First-principles data

amorphous SiO2 with 4.1 OH per nm², reaction Mo(CO)6 → Mo(CO)5* + CO at a full inhibitor layer of methanesulfonic acid (bound by MeSO3H + OH* → CH3SO3* + H2O; 3.4 per nm²), 1.45 nm² cell by r2SCAN+rVV10 (remark: not checked against measurements; one patch of a glass that a learned potential made; the slab has a lower form) → apparent barrier (transition state vs. separated reactants) 1.40 eV, barrier height measured from the adsorbed state 2.02 eV, shift of the transition-state energy by the inhibitor, inhibited less uninhibited surface, each at its best site 1.03 eV, E(adsorbed products) − E(separated reactants) 1.16 eV, ΔE_rxn (separated reactants → separated products) 1.33 eV
a-Si₃N₄ with an areal density of 4.3 per nm² for NH₂ and 4.3 per nm² for NH, reaction [C2H3O2]* + HfCp(NMe2)3 → NMe2* + [C2H3O2]Hf(C5H5)(NMe2)2 (HfCp(NMe2)3 = (cyclopentadienyl)tris(dimethylamido)hafnium) at a full inhibitor layer of acetic acid (bound by AcOH + NH2* → C2H3O2* + NH3; 4.3 per nm²), less one molecule per cell,, 1.16 nm² cell by rev-vdW-DF2//r2SCAN+rVV10 (remark: not checked against measurements; from a constrained structure, not a true saddle; its edge-sharing tetrahedra may be unusually reactive; one patch of a glass that a learned potential made; the slab has a lower form) → apparent barrier (transition state vs. separated reactants) 0.91 eV, barrier height measured from the adsorbed state 1.63 eV
hydrogenated a-SiC containing 42 atom % H (Si₄₀C₄₄H₆₀ supercell), reaction Si-Si + H2O → Si-OH + H-Si of one molecule with one Si-Si bond, at one 2.39 Å bond picked for a low transition state, with the attacked Si bonded to 2 C and 2 Si, and the leaving Si to 1 H, 2 C and 1 Si at angles of 98°, 116° and 116° to the bond by r2SCAN on r2SCAN+rVV10 geometries (remark: barely checked against measurements; the glass is a bond-switching model; probably about 0.2 eV too low, to judge by coupled cluster on molecules) → energy of the transition state with respect to the separated reactants (free molecule and glass) 1.53 eV, reaction barrier measured from the molecule's most stable state beside the bond 1.52 eV
TiN(111), with a full layer of O in the places of the next N, and H on one O in three, reaction O-H* + Ru(tmm)(CO)3 → O-Ru(CO)3(tmm·H)* (Ru(tmm)(CO)3 = tricarbonyl(trimethylenemethane)ruthenium) at a full inhibitor layer of trimethoxy(propyl)silane (bound by Si(nPr)(OMe)3 + H* → SiC5H13O2* + CH4O; 1.8 per nm²), 1.62 nm² cell by optB88-vdW//r2SCAN+rVV10 (remark: not checked against measurements; from a constrained structure, not a true saddle) → apparent barrier (transition state vs. separated reactants) 0.90 eV, barrier height measured from the adsorbed state 1.68 eV, shift of the transition-state energy by the inhibitor, inhibited less uninhibited surface, each at its best site 0.27 eV
clean W(110), reaction MoCl5 → MoCl4* + Cl* at a full inhibitor layer of trimethylamine (bound by NMe3 → C3H8N* + ½ H2; 3.4 per nm²), less one molecule per cell,, 1.48 nm² cell by rev-vdW-DF2//r2SCAN+rVV10 (remark: not checked against measurements; an unconfirmed saddle) → apparent barrier (transition state vs. separated reactants) -4.16 eV, barrier height measured from the adsorbed state -0.09 eV, shift of the transition-state energy by the inhibitor, inhibited less uninhibited surface, each at its best site 1.98 eV
FSG dielectric (SiOF) with [F] = 7 at.% (Si₃₆F₈O₆₈), reaction Si-F + H2 → Si-H + HF of one molecule with one Si-F bond, at one 1.58 Å bond picked for a low product, with the attacked Si bonded to 1 F and 3 O, and the leaving F to 1 Si by rev-vdW-DF2 on r2SCAN+rVV10 geometries (remark: barely checked against measurements; the glass is a bond-switching model; probably about 0.2 eV too low, to judge by coupled cluster on molecules) → energy of the transition state with respect to the separated reactants (free molecule and glass) 2.69 eV, reaction barrier measured from the molecule's most stable state beside the bond 2.58 eV
porous organosilicate glass (SiCOH) with two methyl groups to three Si (modelled as Si27C18O45H54), reaction Si-O + NH3 → Si-NH2 + H-O of one molecule with one Si-O bond, at one 1.63 Å bond picked for a low product, with the attacked Si bonded to 3 O and 1 C, and the leaving O to 2 Si at an angle of 138° to the bond by rev-vdW-DF2 on r2SCAN+rVV10 geometries (remark: barely checked against measurements; the glass is a bond-switching model; probably about 0.2 eV too low, to judge by coupled cluster on molecules) → energy of the transition state with respect to the separated reactants (free molecule and glass) 1.23 eV, reaction barrier measured from the molecule's most stable state beside the bond 1.56 eV
clean Ru(0001), reaction Ru(chd)(CO)3 → C9H7O3Ru* + H* (by C-H scission; Ru(chd)(CO)3 = tricarbonyl(1,3-cyclohexadiene)ruthenium) at a full inhibitor layer of (dimethylamino)trimethylsilane (bound by SiMe3(NMe2) → SiC5H14N* + ½ H2; 1.9 per nm²), 1.57 nm² cell by optB88-vdW//r2SCAN+rVV10 (remark: not checked against measurements; the inhibitors move aside, over an unknown barrier; the top may be a constrained point on the way into the layer) → apparent barrier (transition state vs. separated reactants) 0.42 eV, shift of the transition-state energy by the inhibitor, inhibited less uninhibited surface, each at its best site 2.56 eV